Calculations on KNa2In3Cl6 (C2/m) with r²SCAN + SOC yield a valence spin splitting of 0.00 meV, a valence spin splitting coefficient α of 0.00 eV Å, a conduction spin splitting of 0.00 meV and a conduction spin splitting coefficient α of 0.00 eV Å.
Calculations on monoclinic sodium cerium holmium sulfide Na3CeHo2S6 (C2/m) with r²SCAN shifted to the HSE06 gap (remark: 4f levels left out) yield an onset of direct absorption at 1 per μm of 3.06 eV, a calculated onset above band gap of 0.12 eV, an onset of direct absorption at 10 per μm of 5.53 eV, a direct absorption at 589 nm of 0.00 per μm and an efficiency of an ideal solar cell 0.5 μm thick by direct absorption of 2.9 %.
With r2SCAN, we obtain for tetragonal yttrium niobium germanide YNb2Ge2 (I4/mmm) a calculated band gap of 0.00 eV.
Calculations on trigonal barium nickel copper silicide Ba2Ni3CuSi2 (P3m1) with r2SCAN yield a volume of 20.1 Å³/atom.